Compound	Space group	Theory	a [angstrom]	b-axis length [angstrom]	Unit cell dimension c [angstrom]	Mass density [g/cm³]	Average nearest-neighbour interatomic distance [angstrom]	Angle β between the conventional lattice vectors a and c [deg]
ZrSnSe4	P2/m	r2SCAN+D3(BJ)	6.169	3.796	6.685	5.580	2.689	91.88